amorphous InGaZnO4 (a-InGaZnO4), Ga atom (bonded to 5 O at 1.86 to 2.12 Å), pristine structure from quench run 8; LAK on r2SCAN geometries (remark: such values missed their lab check; a learned potential made the glass); nuclear quadrupole coupling constant C_Q of ⁷¹Ga -19.0 MHz
amorphous In-Ga-O with In:Ga = 1:5, Ga atom (neighbours O at 1.88, 1.88 and 1.90 Å; H at 1.53 Å; nearest metal Ga at 2.93 Å; 1.53 Å from the defect) at interstitial H (charge -1; as H on metal; nearest metals Ga at 1.5 Å, Ga at 2.8 Å, Ga at 3.1 Å, Ga at 3.3 Å and In at 3.4 Å); LAK on r2SCAN geometries (remark: such values missed their lab check; a learned potential made the glass; usually not the lowest form at this charge); nuclear quadrupole coupling constant C_Q of ⁷¹Ga -27.2 MHz; EFG asymmetry parameter η 0.64
amorphous In-Ga-Zn oxide (In:Ga:Zn = 1:3:2), Ga atom (bonded to 4 O; 3.46 Å from the defect) at an O vacancy (charge 0; the missing O was bonded to 3 Ga; nearest metals Ga at 1.4 Å, Ga at 1.7 Å, Ga at 2.1 Å, Ga at 3.5 Å and Ga at 3.5 Å); LAK on r2SCAN geometries (remark: such values missed their lab check; a learned potential made the glass); nuclear quadrupole coupling constant C_Q of ⁷¹Ga -14.9 MHz
a-InGaZnO (In:Ga:Zn = 3:1:2), Ga atom (bonded to 4 O; 3.80 Å from the defect) at an O vacancy holding one H (charge +1; as H on metal; the missing O was bonded to 2 In and 1 Ga; nearest metals In at 2.0 Å, In at 2.4 Å, Ga at 2.4 Å, Ga at 3.2 Å and Zn at 3.5 Å); DFT-r2SCAN (remark: such values missed their lab check; a learned potential made the glass); nuclear quadrupole coupling constant C_Q of ⁷¹Ga 22.6 MHz; EFG asymmetry parameter η 0.34